{"compound": "MoCrAs4", "space_group": "Cm", "method": "LDA", "mean density of states in a window of roughly ±0.4 eV centred on EF [states/eV per atom]": 0.530}
{"compound": "Ba3Ga2Ge2", "space_group": "Immm", "system": "(0 1 0) surface, 10.0 Å thick film", "method": "HSE06", "mean density of states in a window of roughly ±0.2 eV centred on EF [states/eV per atom]": 0.523}
{"compound": "KRh2P2", "space_group": "I4/mmm", "system": "(1 0 0) surface, 3.9 Å thick film", "method": "MS-B86bl", "calculated band gap [eV]": 0.00}
{"compound": "BaSr4Ca8", "space_group": "C2/m", "system": "(100) surface, 12.6 Å film", "method": "LDA", "remark": "doubtful: it includes the strain energy of another functional's geometry", "surface energy per unit area [J/m2]": 0.75}